DFT results

ordered Ga$_{0.8}$Al$_{0.2}$P (space group I-4m2); PBEsol (remark: doubtful); effective mass of electrons 0.34 m_0
AgInSTe (space group Cc); HSE06; V/N 29.1 A^3/atom
SnPbGe$_4$S$_2$Te$_4$ (space group Cm), +1.5% biaxial strain in the (001) plane; HSE06; theoretical VBM–CBM gap 0.73 eV
HfMnAu$_4$ (space group P4/mmm), at 4 GPa; r2SCAN; lattice parameter a 3.455 Å; length of lattice vector c 8.665 Å; D$_{calc}$ 16.39 g/cc; average nearest-neighbor distance 2.816 Å; min. Hf–1NN distance 2.850 Å; distance from Hf to its farthest first-shell neighbor 2.947 Å
Sc2CuAgSn2S6 (space group Cm); HSE06; ΔE$_f$ -1.08 eV/atom
MgV$_2$Cl$_6$ (space group C2/m); r2SCAN+D3(BJ) (remark: not the ground state); V/N 21.7 A^3/atom
Mn2P (space group P4/nmm); HSE06 (remark: not the ground state; doubtful); C44 44.89 GPa; Poisson's ratio from the Hill-averaged bulk and shear moduli 0.220
Mg$_8$NiRh$_3$ (space group C2/m); r2SCAN; ΔE$_f$ -0.34 eV/atom
TaZr$_4$TiN$_6$ (space group P4mm); r2SCAN+D3(BJ)-ATM; theoretical VBM–CBM gap 0.00 eV
Mg$_3$ScGaO$_6$ (space group R3m); MACE-MPA-0 (machine-learned potential); lowest zone-center optical phonon frequency (negative if imaginary) 72.93 1/cm
Ca$_6$Se$_4$S (space group C2); HSE06; mean nearest-neighbour (NN) distance of sulfur for a coordination number of 6 2.888 Å; mean nearest-neighbour (NN) distance of selenium for a coordination number of 6 2.950 Å
Na$_2$LaTlI$_6$ (space group R3); PBEsol; theoretical smallest direct gap 2.804 eV
ScInGa$_2$N$_4$ (space group P2/m), +3% uniaxial strain along [001], other dimensions held; GLLB-SC; theoretical smallest direct gap 1.724 eV
HfCoCuAl (space group Pmm2); SOGGA; theoretical VBM–CBM gap 0.00 eV
TiNi$_2$ (space group Fd-3m); r2SCAN; average DOS within approximately ±0.2 eV of the Fermi level 1.170 states/eV per atom
AlLa$_3$Y$_2$ (space group P4/mmm); PBEsol; ΔE$_f$ -0.07 eV/atom
PNO (space group I2$_1$2$_1$2$_1$), +2% biaxial strain in the (010) plane; r2SCAN; lattice parameter a 4.529 Å; lattice parameter b 4.769 Å; length of lattice vector c 7.155 Å; D$_{calc}$ 2.621 g/cc; average nearest-neighbor distance 1.572 Å; min. O–1NN distance 1.599 Å
Mg$_3$Sc$_4$Rh (space group P4/mmm); HSE06 (remark: doubtful); degree of spin polarisation around E$_F$ 17.10 %
HfTa$_2$NbC$_4$ (space group Pmm2); r2SCAN; D$_{calc}$ 12.36 g/cc; average nearest-neighbor distance 2.235 Å; lattice parameter a 3.187 Å; lattice parameter b 4.499 Å; length of lattice vector c 6.385 Å; average nearest-neighbor distance at the 6-coordinate Nb site 2.267 Å
WTiSi (space group Pmmn), on the lattice of WMoSi; HISS+SOC; theoretical VBM–CBM gap 0.00 eV
ScPtPdIn (space group F-43m); HSE12; theoretical VBM–CBM gap 0.00 eV
Cu$_2$Ag$_5$ (space group C2/m), on the lattice of Pt2Ag5; r2SCAN; lowest zone-center optical phonon frequency (negative if imaginary) 56.14 1/cm
Sc$_3$LuO$_6$ (space group P3m1); MACE-MPA-0 (machine-learned potential); lowest zone-center optical phonon frequency (negative if imaginary) 83.38 1/cm
ordered Sn$_{0.125}$Ge$_{0.625}$Si$_{0.25}$ (space group I-4); PET-OMAD-S (machine-learned potential); V/N 23.2 A^3/atom
GaN, +3% biaxial strain in the (11-20) plane; AM05; energy difference ΔE with respect to the unstrained lattice 23.41 meV/atom; mean biaxial stress (tension positive) 11.00 GPa
PdNiAgSn (space group I-4m2); PBEsol; ΔE$_f$ -0.22 eV/atom
LaPd$_2$Al (space group R-3m); rSCAN; average DOS within approximately ±0.2 eV of the Fermi level 0.521 states/eV per atom; Fermi velocity averaged over the Fermi surface 5.497 10⁵ m/s
YRu (space group P6$_3$/mmc); PBEsol; Debye temperature (elastic) 287.4 K
Ge3Sn6C (space group R3m), at 1.5 GPa; PBEsol; average DOS within approximately ±0.2 eV of the Fermi level 0.152 states/eV per atom
Pt2Cu5Ni (space group I4/mmm); MACE-MPA-0 (machine-learned potential); ΔE$_f$ -0.11 eV/atom
Sr$_3$Bi$_2$ (space group R-3); r2SCAN (remark: without LO-TO splitting); highest phonon wavenumber at q = 0 (without LO–TO splitting) 139 1/cm
BaNiGa (space group P63/mmc); N12; average DOS within approximately ±0.2 eV of the Fermi level 0.856 states/eV per atom